{"formula": "AlN", "sg": "P6₃mc, hexagonal", "case": "periodically ordered alloy containing 1 B_Al per 8 Al lattice sites, wurtzite phase, neutral Al₇BN₈ cell with P3m1 symmetry", "xc": "DFT (r2SCAN)", "remark": "good to about 1 Å³", "(V_alloy − V_host) per B atom [Å3]": -9.6}